First-principles data

At the r2SCAN meta-GGA level, N<sub>4</sub>Na<sub>2</sub>NpPu in P2/m shows an electron effective mass m* of 0.83 m_0.
At the r2SCAN meta-GGA level, MoTi<sub>5</sub>Zn<sub>4</sub> in P4/mmm shows a partial DOS of Ti 3d states at E<sub>F</sub> per eV and Ti atom of 0.78, a partial DOS of Mo 4d states at E<sub>F</sub> per eV and Mo atom of 0.63 and a partial DOS of Zn 3d states at E<sub>F</sub> per eV and Zn atom of 0.011.
According to r2SCAN meta-GGA, Cu<sub>2</sub>Na<sub>2</sub>Se<sub>4</sub>U in C2/m has a hole eff. mass (b direction) of 0.45 m_0.
At the r2SCAN+U level, potassium manganese trichloride (KMnCl<sub>3</sub>) in Pnma shows a magnetic moment per atom of 0.00 μB/atom.
At the r2SCAN+rVV10 level, RbLiSr2Br6 in R3 shows an atomic volume of 35.0 Å³ per atom.
According to r2SCAN meta-GGA, AlGd<sub>3</sub>MnS<sub>7</sub> in P6<sub>3</sub> has a main component V<sub>zz</sub> of the EFG tensor at Gd of -11.2 ×10²¹ V/m², an asymmetry parameter η of the Gd EFG tensor of 0.32, an abs(C<sub>Q</sub>) for Gd of 343 MHz, a highest Gd NQR frequency of 174 MHz, a main component V<sub>zz</sub> of the EFG tensor at Mn of -0.22 ×10²¹ V/m² and an asymmetry parameter η of the Mn EFG tensor of 0.02.
At the r2SCAN with spin–orbit coupling level, Cu<sub>2</sub>MnPd<sub>3</sub> in P-3m1 shows a magneto-crystalline anisotropy energy density K<sub>MCA</sub> of 0.16 MJ/m³, a magnetic anisotropy ΔE of 0.082 meV per magnetic atom, an anisotropy field of 0.60 T, a magnetic hardness parameter of 0.67, an upper limit of the energy product of 90 kJ/m³ and a spin magnetization μ₀M of 0.67 T.
According to r2SCAN meta-GGA, B<sub>3</sub>Mo<sub>3</sub>Rh in Cmcm has a resistivity–mean free path product along the worst axis of 19.1 ×10⁻¹⁶ Ω m².
At the r2SCAN meta-GGA level, Ag<sub>2</sub>K<sub>2</sub>S<sub>4</sub>U in C2/m shows a calculated band gap E<sub>g</sub> of 0.59 eV.
At the r2SCAN meta-GGA level, As<sub>4</sub>Rh<sub>6</sub>Zn in P-6m2 shows a per-atom electron population of the occupied As(4p) states of 3.4 and a mean energy of the filled arsenic 4p states measured from the Fermi level of -5.11 eV.
At the r2SCAN meta-GGA level, C<sub>2</sub>Nb<sub>3</sub>P<sub>2</sub>Ti in P3m1 shows a C11 of 381 GPa, a C12 of 116 GPa, a C13 of 156 GPa, a C33 of 409 GPa, a C44 of 198 GPa and a C14 of 5.2 GPa.
According to r2SCAN meta-GGA, IrMg in Cmmm has a bare Drude plasma energy of 4.23 eV, a minimum Drude plasma frequency over polarization directions of 3.22 eV, a lowest volume plasmon energy E<sub>p</sub> of 17.24 eV, a −ε<sub>1</sub>/ε<sub>2</sub> at 633 nm of 0.16, a solar-weighted absorptance of an optically thick sample of 41 % and a luminous transmittance of a 10 nm thick film of 24 %.
At the r2SCAN+rVV10 level, C<sub>10</sub>H<sub>10</sub>CuN<sub>6</sub>O<sub>6</sub> in P-1 shows a C11 of 14.7 GPa, a C12 of 11.8 GPa, a C13 of 13.7 GPa, a C22 of 28.7 GPa, a C23 of 33.9 GPa and a C33 of 75.8 GPa.
At the HSE06 hybrid DFT level, GeLi<sub>2</sub>PbS<sub>2</sub>Se<sub>2</sub> in C2 shows a calculated band gap E<sub>g</sub> of 2.55 eV.
At the HSE06 hybrid DFT level, Cu3POSe3 in Cm shows a calculated band gap E<sub>g</sub> of 1.27 eV.
According to r2SCAN+U, Cr<sub>2</sub>O<sub>24</sub>P<sub>6</sub>SbTi<sub>3</sub> in P1 has a fully spin-polarised energy range at the top of the valence band of 0.01 eV and an opposite-spin conduction band edge above the CBM of 0.02 eV.